Compound	Method	Result
fourfold vacancy beside Sn and Sc in Y2O3 at Δμ(O) = −2 eV	HSE06	thermal trap depth (1st electron) 3.08 eV; photoionization energy of the first trapped electron 4.63 eV
La-adjacent fourfold vacancy in the ZrO2 lattice at a Δμ(O) of −4.15 eV	VASP (PBEsol, Makov-Payne)	thermal trap depth (1st electron) 1.14 eV; first-electron lattice relaxation energy E_rel 0.883 eV
fourfold-coordinated vacancy adjacent to one Mg dopant in polar HfO2 at Δμ(O) = −3 eV	HSE06	thermal trap depth (1st electron) 1.93 eV; photoionization energy of the first trapped electron 3.24 eV; defect correlation energy U 0.277 eV